Task: estimate the DFT (r2SCAN) result for magnesium diffusing by the vacancy mechanism in NiAl (#221) (substitutional on the Ni site, paired with a Ni vacancy, chemical potentials limited by the elemental phases or spontaneous vacancy formation, competing compounds neglected) (remark: this method missed its lab check; an upper bound; diffusion in real samples may be far faster).
Answer: Q with thermal equilibrium vacancies (Ni-rich limit) 3.81 eV and Q with thermal equilibrium vacancies (Al-rich limit) 2.76 eV